SCAN predicts that Hf2Co (I4/mcm) (remark: doubtful: it includes the strain energy of another functional's geometry) has a formation energy of -0.3 eV/atom.